Computed values

rev-vdW-DF2//r2SCAN+rVV10 predicts that an inhibitor layer of acetic acid (bound by AcOH → C2H3O* + O* + ½ H2) on bare Mo(110) (1.54 nm² cell) (remark: r2SCAN+rVV10 missed its lab check on layers' densities and losses; the first product reacted further) has a reaction energy per added molecule (from 3.9 to 4.6 per nm²) of -1.79 eV.
ωB97M-V//r2SCAN+rVV10 gives an inhibitor layer of CF3C2H4SH (bound by CF3C2H4SH + OH* → C3H4SF3* + H2O) on amorphous Al2O3 with 7.2 OH per nm² (1.11 nm² cell) (remark: r2SCAN+rVV10 missed its lab check on layers' densities and losses; one patch of a glass that a learned potential made; the slab has a lower form) a reaction energy per added molecule (from 0 to 0.9 per nm²) of -0.12 eV and a reaction energy per added molecule (from 0.9 to 1.8 per nm²) of -0.17 eV.
rev-vdW-DF2 gives an ordered monolayer of the carboxylic acid C5H10O2 (R-COOH → RCOO* + H*, R = butyl, H* on a surface anion) on clean monoclinic HfO₂(-111) (remark: not checked against measurements; a small difference, which magnifies errors) a reaction energy per added molecule (on going from 2.29 to 4.58 per nm², negative if favourable) of -1.7 eV.
optB88-vdW//r2SCAN+rVV10 predicts that an inhibitor layer of isopropanol (bound by iPrOH → C3H7O* + ½ H2) on W(110) (clean surface) (lateral cell area: 1.48 nm²) (remark: r2SCAN+rVV10 missed its lab check on layers' densities and losses) has a reaction energy per added molecule (from 4 to 4.7 per nm²) of -0.59 eV.
rev-vdW-DF2//r2SCAN+rVV10 predicts that an inhibitor layer of butanethiol (bound by BuSH → C4H9S* + H*, opening a bond of the surface) on a-SiO₂ in the dried state (surface concentration of free OH: 1.4/nm²) with Si sites that are strained and exposed (lateral cell area: 1.45 nm²) (remark: r2SCAN+rVV10 missed its lab check on layers' densities and losses; one more molecule would fit; one patch of a glass that a learned potential made; sensitive to the site; the slab has a lower form) has a reaction energy per added molecule (from 0 to 0.7 per nm²) of -2.45 eV and a reaction energy per added molecule (from 0.7 to 1.4 per nm²) of -1.15 eV.
BEEF-vdW on rev-vdW-DF2 geometries gives an ordered monolayer of the alkyne C6H10 (R-C≡CH → RCC* + ½ H2, R = butyl) on adsorbate-free Cu(100) surface (remark: not checked against measurements; a small difference, which magnifies errors) a reaction energy per added molecule (on going from 3.94 to 4.51 per nm², negative if favourable) of -1.1 eV and a reaction energy per added molecule (on going from 4.51 to 5.26 per nm², negative if favourable) of -0.5 eV.
r2SCAN+rVV10 on rev-vdW-DF2 geometries gives an ordered monolayer of the thiol C2H6S (R-SH → RS* + H*, R = ethyl, H* on a surface anion) on clean monoclinic WO₃(001) (remark: not checked against measurements; a small difference, which magnifies errors; at one density or more, protons moved, so the layer isn't quite the equation's product) a reaction energy per added molecule (on going from 1.84 to 3.69 per nm², negative if favourable) of -1.2 eV.
BEEF-vdW on rev-vdW-DF2 geometries predicts that an ordered monolayer of the phosphonic acid C12H27O3P (R-PO(OH)2 → RPO3* + H2, R = dodecyl) on pristine TiN(100) (remark: not checked against measurements; a small difference, which magnifies errors) has a reaction energy per added molecule (on going from 3.20 to 3.74 per nm², negative if favourable) of -0.6 eV and a reaction energy per added molecule (on going from 3.74 to 4.48 per nm², negative if favourable) of -1.6 eV.
optB88-vdW//r2SCAN+rVV10 predicts that an inhibitor layer of (dimethylamino)trimethylsilane (bound by SiMe3(NMe2) → SiC5H14N* + ½ H2) on bare Ru(0001) (1.57 nm² cell) (remark: r2SCAN+rVV10 missed its lab check on layers' densities and losses) has a reaction energy per added molecule (from 0 to 0.6 per nm²) of -1.29 eV, a reaction energy per added molecule (from 0.6 to 1.3 per nm²) of -1.07 eV, a reaction energy per added molecule (from 1.3 to 1.9 per nm²) of -1.02 eV and a reaction energy per added molecule (from 1.9 to 2.5 per nm²) of 0.00 eV.
rev-vdW-DF2//r2SCAN+rVV10 predicts that an inhibitor layer of pyrrole (bound by pyrrole → C4H4N* + H*, opening a bond of the surface) on amorphous Si₃N₄ with 4.3×10¹⁴ cm⁻² NH₂ and 4.3×10¹⁴ cm⁻² NH (lateral cell area: 1.16 nm²) (remark: r2SCAN+rVV10 missed its lab check on layers' densities and losses; one more molecule would fit; one patch of a glass that a learned potential made; sensitive to the site; the slab has a lower form; this layer may not form) has a reaction energy per added molecule (from 0.9 to 1.7 per nm²) of -0.98 eV and a reaction energy per added molecule (from 1.7 to 2.6 per nm²) of 0.01 eV.
optB88-vdW on rev-vdW-DF2 geometries gives an ordered monolayer of the alkene C20H40 (Si-H* + R-CH=CH2 → Si-CH2CH2R*, R = octadecyl) on H-terminated Si(111) (one H per surface Si atom) (remark: not checked against measurements; a small difference, which magnifies errors) a reaction energy per added molecule (on going from 3.13 to 3.91 per nm², negative if favourable) of -3.9 eV and a reaction energy per added molecule (on going from 3.91 to 5.21 per nm², negative if favourable) of 0.0 eV.